First-principles data

[r2SCAN+rVV10 shifted to the HSE06 gap] Tl3BiSb2Te6 (C2/m): refractive index at 589 nm (at 29° from c) = 6.57, refractive index at 589 nm (at 47° from a) = 6.81, refractive index at 589 nm (along b) = 6.78
[r2SCAN shifted to the HSE06 gap] K3NiO2 (P42/mnm): refractive index at 589 nm (across c) = 1.80, refractive index at 589 nm (along c) = 1.73
[r2SCAN+rVV10 shifted to the HSE06 gap] zincalstibite (Zn₂AlSb(OH)₁₂): refractive index at 589 nm (across c) = 1.62, refractive index at 589 nm (along c) = 1.61
[r2SCAN+rVV10 shifted to the HSE06 gap] Tl₃PaGe₂Te₆ (C2/m, No. 12): refractive index at 589 nm (at 8° from c) = 4.74, refractive index at 589 nm (nearly perpendicular to the bc plane) = 5.49, refractive index at 589 nm (along b) = 5.48
[r2SCAN shifted to the HSE06 gap] Sr₃(Se₂O₅)(SeO₃)Cl₂ (Pnma, No. 62): refractive index at 589 nm (along a) = 1.83, refractive index at 589 nm (along b) = 1.89, refractive index at 589 nm (along c) = 1.81
[r2SCAN+U shifted to the HSE06 gap] Ba4Sn3VO12 (I4/mmm): refractive index at 589 nm (across c) = 2.06, refractive index at 589 nm (along c) = 2.11
[r2SCAN+rVV10 shifted to the HSE06 gap] C₁₄H₁₂Cl₃N₅Os (C2/c, No. 15): refractive index at 589 nm (along b) = 1.90, refractive index at 589 nm (at 25° from c) = 1.94, refractive index at 589 nm (at 12° from a) = 2.18
[r2SCAN shifted to the HSE06 gap] LiTaO₃ (Cmcm, No. 63): refractive index at 589 nm (along a) = 2.20, refractive index at 589 nm (along b) = 2.19, refractive index at 589 nm (along c) = 2.15; vs expt.: LiTaO3 (R3c): refractive index 2.18 (single crystal, in the basal plane, ordinary index); LiTaO3 (point group 3m, R3c): refractive index 2.18 (along c, 303 K)
[r2SCAN+rVV10 shifted to the HSE06 gap] HgGeBr2 (R3m): refractive index at 589 nm (across c) = 2.78, refractive index at 589 nm (along c) = 2.74
[r2SCAN shifted to the HSE06 gap + spin-orbit coupling] CsBiGeTe₃ (P2₁/m, No. 11): refractive index at 589 nm (along b) = 3.81, refractive index at 589 nm (at 24° from a) = 3.66, refractive index at 589 nm (at 47° from c) = 4.23
[r2SCAN+rVV10 shifted to the HSE06 gap] Rb₂SrI₃Br (Immm, No. 71): refractive index at 589 nm (along a) = 1.74, refractive index at 589 nm (along b) = 1.76, refractive index at 589 nm (along c) = 1.77
[r2SCAN shifted to the HSE06 gap] CsPuO2(CO3) (P63/mmc): refractive index at 589 nm (across c) = 1.64, refractive index at 589 nm (along c) = 1.80
[r2SCAN+rVV10 shifted to the HSE06 gap] CsRbGeBr₄ (I4mm, No. 107): refractive index at 589 nm (across c) = 2.43, refractive index at 589 nm (along c) = 2.03
[r2SCAN+rVV10 shifted to the HSE06 gap] Ge₄SiS₆ (Cc, No. 9): refractive index at 589 nm (at 18° from a) = 3.09, refractive index at 589 nm (along b) = 3.09, refractive index at 589 nm (at 38° from c) = 3.23
[r2SCAN+rVV10 shifted to the HSE06 gap] AlPoCl (Pnnm, No. 58): refractive index at 589 nm (along a) = 2.48, refractive index at 589 nm (along b) = 2.35, refractive index at 589 nm (along c) = 2.75
[r2SCAN+rVV10 shifted to the HSE06 gap] Li₂ScGaBr₆ (R3, No. 146): refractive index at 589 nm (across c) = 2.13, refractive index at 589 nm (along c) = 2.14